First-principles data

Crystal	Case	Functional	Ca–S interatomic distance [Å]
gaseous CaS	name: calcium monosulfide	ωB97X-D3(BJ)	2.284